{"compound": "gas-phase reaction HfCp2Cl2 + NH3 → HfCp2Cl(NH2) + HCl", "method": "PBE0-D3(BJ)", "remark": "not checked against measurements", "ΔrH(298 K) [kJ/mol]": 95.1, "ΔS_rxn at 298 K and 1 bar [J/(mol K)]": 0}
{"compound": "SiO2(101) surface in the α-cristobalite phase with a silanol number of 4.9 OH/nm² (single silanols)", "system": "etch step (*O)3TiF + H2O(g) → (*O)2TiF(OH)···*OH (H2O adding across the Ti-O back bond; Ti in place of the reacting Si atom), simulation cell of 1.63 nm²", "method": "transition-state theory on HSE06-D3(BJ)//r2SCAN+rVV10", "remark": "r2SCAN+rVV10 missed its lab check on barriers", "common logarithm of the rate in s⁻¹ per empty site for crossing the barrier from the gas at 1 Torr and 25 °C": 0.6, "common logarithm of the rate in s⁻¹ per empty site for crossing the barrier from the gas at 1 Torr and 250 °C": 1.2, "common logarithm of the rate in s⁻¹ per empty site for crossing the barrier from the gas at 1 Torr and 600 °C": 1.7, "log10(k/s⁻¹) for barrier crossing from the adsorbed state at 25 °C": 3.2, "log10(k/s⁻¹) for barrier crossing from the adsorbed state at 250 °C": 7.4, "log10(k/s⁻¹) for barrier crossing from the adsorbed state at 600 °C": 9.7}
{"compound": "P replacing Cu at the (112)[1-10] STGB in θ-CuAl2", "system": "Cu-site substitution in the boundary plane, coverage one solute per 0.83 nm²", "method": "r2SCAN", "remark": "not checked against measurements", "solute segregation energy, referenced to a substitutional site in bulk CuAl2 (negative values favour segregation) [eV]": -0.15}
{"compound": "sapphire (Al2O3)", "system": "hydrogen-oxygen pair (H(i)–O(i)), charge 0, spin 1/2, about C1 symmetry, nucleus: O with 2 Al at 1.80 to 1.89 Å and 1 O at 1.86 Å, part of the defect and with the most spin", "method": "PBEsol on HSE06 geometries", "remark": "this charge is never the stable one", "¹⁷O isotropic hyperfine coupling constant [MHz]": -48.4, "anisotropic ¹⁷O hyperfine coupling constant b (A∥ = a + 2b) [MHz]": -91.9, "¹⁷O quadrupolar coupling constant C_Q [MHz]": -6.78, "net unpaired spin inside the atomic Voronoi polyhedron [electrons]": 0.537}